| compound | space group | case | functional | remark | Seebeck coefficient at 900 K and a carrier concentration of 1e+18 cm⁻³ [uV/K] | Seebeck coefficient at 900 K and a carrier concentration of 1e+19 cm⁻³ [uV/K] | Seebeck coefficient at 900 K and a carrier concentration of 1e+20 cm⁻³ [uV/K] | Seebeck coefficient at 900 K and a carrier concentration of 1e+21 cm⁻³ [uV/K] |
|---|---|---|---|---|---|---|---|---|
| PtCr2O8 | C2/m | electrons | r2SCAN + spin-orbit coupling | The undoped crystal's own electrons and holes change the coefficient by 10 μV/K or more up to 10¹⁹ per cm³ at 900 K, and the second set's often at heavier doping and lower temperature too. Those values hang on the gap, and on giving electrons and holes the same relaxation time. r2SCAN usually makes a gap too narrow. HSE06 gives these bands a gap of 2.12 eV | -361 | -528 | -351 | -160 |
| triclinic C5H5N2NaO4 | P-1 | p-type conduction | r2SCAN + spin-orbit coupling | - | 750 | 552 | 354 | 159 |